Compound & Space group & Functional & Magnetization M [Bohr magnetons per atom] \\
\hline
La₂AgSeBr₅ & Pm, #6 & r2SCAN meta-GGA & 0.00 \\
huntite-type YSc₃(BO₃)₄ & - & r²SCAN+rVV10 & 0.00 \\
Pd₂CuAl₃ & P3̄m1, #164 & r2SCAN meta-GGA & 0.00 \\
La₅YIn₂ & I4/mmm, #139 & GGA-PBEsol & 0.00 \\
Li₄FeSb₂ & Cm, #8 & r2SCAN meta-GGA & 0.00 \\
CsSiCl₃ & R3m, #160 & r²SCAN+rVV10 & 0.00 \\
ilmenite-type CdGeO₃ & - & HSE06 hybrid DFT & 0.00 \\
LaYB₄C₄ & P4/m, #83 & r2SCAN meta-GGA & 0.00 \\
Sr2BiNbO6 & Pc & HSE06 hybrid DFT & 0.00 \\
Na₂CdZnF₆ & R3, #146 & r2SCAN meta-GGA & 0.00 \\
Ti₂BeGe₂ & P4/mbm, #127 & r2SCAN meta-GGA & 0.00 \\
Zr₂SI₂ & P3̄m1, #164 & GGA-PBE & 0.00 \\